We ran PET-OMAD-S+D3(BJ) (machine-learned potential) on AgLuK2I6 in Fm-3m and found that its ΔEf is -1.30 eV/atom.

When ordered InP0.375As0.25Sb0.375 in Pm is calculated with SevenNet-0 (machine-learned potential) (remark: without LO-TO splitting), the highest Γ-point phonon frequency is 284 cm⁻¹.

When W2TaTiN4 in P3m1 (at 3 gigapascals) is calculated with DFT (r2SCAN), the electronic DOS in a window of about ±0.2 eV centered on the Fermi energy is 0.476 states/eV per atom.

When ordered HgS0.5Te0.5 in R-3m is calculated with DFT-PBE, the electronic DOS in a window of about ±0.2 eV centered on the Fermi energy is 0.560 states/eV per atom and the mean Fermi speed is 5.309 10⁵ m/s.